Calculated properties

- La4GeBiTe2 [P2/m]: r2SCAN+rVV10 unsigned quadrupole coupling constant (QCC) of Bi 51.6 MHz, highest Bi NQR frequency 8.31 MHz